DFT results

Compound; Space group; System; Functional; Remark; Result
bare Mo(110) versus amorphous SiO2 with 4.1 OH per nm²; -; "initial uptake of MoCl5 after the inhibitor 2,2,6,6-tetramethyl-3,5-heptanedione (enol) (100 Pa; a layer with a one-molecule gap in each cell wherever it stays), precursor at 10 Pa"; transition-state theory on rev-vdW-DF2//r²SCAN+rVV10 (no better than guessing on published processes); "this method missed its lab check on sticking probabilities; first steps on ideal surfaces, not a film's selectivity; one patch of a glass that a learned potential made; the slab has a lower form; this approach missed its lab check on selectivity; uptake on Mo(110) may be too high; uptake on SiO2 is rough"; "log10 of the Mo(110)/SiO2 uptake rate ratio at 250 °C 2.0; log10 of the Mo(110)/SiO2 uptake rate ratio at 400 °C 2.5; log10 of the Mo(110)/SiO2 uptake rate ratio at 550 °C 2.8"
TiC; Fm-3m; cleavage on the (100) plane, cut between atomic planes 2.16 Å apart, with Ti and C outermost on both sides; r²SCAN; -; "energy per unit area to pull the two half-crystals rigidly apart by 0.15 Å 0.177 J m⁻²; energy per unit area to pull the two half-crystals rigidly apart by 0.3 Å 0.567 J m⁻²; energy per unit area to pull the two half-crystals rigidly apart by 0.45 Å 1.033 J m⁻²; energy per unit area to pull the two half-crystals rigidly apart by 0.6 Å 1.499 J m⁻²; energy per unit area to pull the two half-crystals rigidly apart by 0.8 Å 2.053 J m⁻²; energy per unit area to pull the two half-crystals rigidly apart by 1.05 Å 2.599 J m⁻²"
α-cristobalite SiO2(101) surface with 4.9 single silanols/nm²; -; etch step (*O)3SiBr + HF(g) + H2O(g) → (*O)3SiF + HBr(g) + H2O(g) (HF replacing Br, with H2O as the proton's relay), in-plane cell area of 1.63 nm²; HSE06-D3(BJ)//r²SCAN+rVV10; "r2SCAN+rVV10 missed its lab check on barriers; a higher saddle may lie on the way; a lower path may exist; the saddle covers only part of the step"; "activation energy from the adsorbed state 1.46 eV; transition-state energy relative to the separated reactants 0.14 eV; ΔE‡_rev (from an intermediate) 1.48 eV"
fourth intermediate in the aqueous cleavage of the Si-O bond of Si(OSiH3)2(OH)-OSiH3 (a cluster model of SiO2) by NH3; -; "3 further explicit waters, etchant at 1 mol/L, associative path; at this point: adduct"; ωB97M-V/SMD//B3LYP-D4; -; "Wiberg bond index of the Si–O bond to the leaving group 0.30; intrinsic atomic orbital partial charge on the central silicon atom 1.80 e; q_IAO(leaving O) -0.84 e; WBI of the newly formed Si–N bond 0.43"
adlayer of Cp on Sc/Si-terminated ScSi(010) (axes c < a < b); -; A = 1.6 nm²; RPBE//rev-vdW-DF2; "not checked against measurements; a forced packing, past saturation"; average formation energy per adsorbate with respect to CH4 and H2 gases, 5.6 adsorbates/nm² 7.18 eV
an O vacancy near the interface of SiO2 on 4H-SiC(1-100); -; 3.2 Å into the amorphous SiO2 from interface 2, at a site bonded to 2 Si; HSE06; "one site in one model; shallow levels aren't counted"; "stable charge state at the VBM of 4H-SiC 2 e; stable charge state for E_F at the 4H-SiC conduction band minimum 0.00 e"
aqueous cleavage of the Si-O bond of Si(OH)2-O in the ring Si(OH)2O(SiH2O)4 (a cluster model of SiO2) by water; -; pure water, 3 explicit water molecules added, via the associative pathway; ωB97M-V/SMD//B3LYP-D4; this method missed its lab check; "electronic energy of the pre-reaction complex with respect to the separated reactants -49.1 kJ/mol; electronic energy ΔE of the first TS (formation of the silicon-oxygen bond) with the isolated reactants as zero -6.9 kJ/mol; first-intermediate (adduct) electronic energy relative to the free reactants -13.1 kJ/mol; electronic energy of the second transition state (2 hydrogen transfers) with respect to the isolated reactants 18.3 kJ/mol; ΔE_elec of INT2 (adduct) vs. separated reactants 12.1 kJ/mol; TS3 electronic energy (H transfer, vs. free reactants) 15.5 kJ/mol"
an O vacancy in amorphous In-Zn oxide (In:Zn = 5:1); -; 174-atom sample no. 5, Fermi level at the conduction band minimum, against ½O2; HISS; "a learned potential made the glass; not checked against measurements; corrected for the glass's own relaxation"; E_form,min + E_mig (long-range), charge +2 3.20 eV
pristine (100) surface of TiN; -; "(2,4-dimethylpentadienyl)(ethylcyclopentadienyl)ruthenium adsorbed on a full inhibitor layer of pyridine (bound by pyridine → C5H4N* + ½ H2; 4.5 per nm²), supercell area of 1.78 nm²"; optB88-vdW//r²SCAN+rVV10; not checked against measurements; molecular adsorption energy, E(surface + molecule) − E(surface) − E(molecule) -0.80 eV
Al3Ni2; P-3m1; point defect C_Al, Al 1a site; r²SCAN; -; "relaxation volume V_rel calculated with a supercell of 180 lattice sites -7.8 Å³; minimum interatomic distance between the defect atom and Ni 1.96 Å; Δr(C), displacement of the defect atom from the site centre 0.44 Å; QTAIM charge of the C defect atom -0.86 e"
Pt; Fm-3m; freestanding 0.78 nm (100) film, 4 atomic layers thick, [001] transport direction, T = 300 K; r²SCAN on rescaled PBEsol geometries; not checked against measurements; "ballistic electrical conductance per unit width with a rigid -0.2 eV shift of the Fermi level 15.6 G₀/nm; ballistic electrical conductance per unit width with a rigid -0.1 eV shift of the Fermi level 15.2 G₀/nm; ballistic electrical conductance per unit width with a rigid +0.1 eV shift of the Fermi level 13.5 G₀/nm; ballistic electrical conductance per unit width with a rigid +0.2 eV shift of the Fermi level 12.0 G₀/nm"
c-In2O3; -; point defect F_i, N_defect = 1e20 cm^-3, charge state -1, free-carrier scattering omitted; PBEsol (partly with r²SCAN force constants) + T-matrix and Boltzmann transport; "the same calculation in r2SCAN missed its lab check on dopants that give free carriers; the defect's scattering is probably a little low"; "lattice thermal conductivity κ_L at 200 K 19.9 W/m-K; lattice thermal conductivity κ_L at 400 K 8.81 W/m-K; lattice thermal conductivity κ_L at 600 K 5.91 W/m-K"